Within PBEsol ΔSCF on r²SCAN+rVV10 geometries, a surface Hf atom (bonded to 4 O and 2 F, and to N of the adsorbate; 1.1 Å below the adsorbate-free surface's top heavy atom) beside intact adsorbed N2 on fluorinated monoclinic HfO2(001), with 7.6 bridging F per nm² (coverage 0.95 per nm²) (remark: its lab check passed, but had no case like this; one of several forms of this termination; the surface is metastable, as it has a lower form; less sure for a transition metal in a compound) is found to have a core-level Hf 4f7/2 binding-energy shift (relative to the substrate's own line) of 0.22 eV.